r2SCAN with HSE06 band edges run on V2AlC in contact with BeTe(001) (remark: this method failed its lab check) finished: φ_Bn = 1.82 eV, φ_Bp = 0.59 eV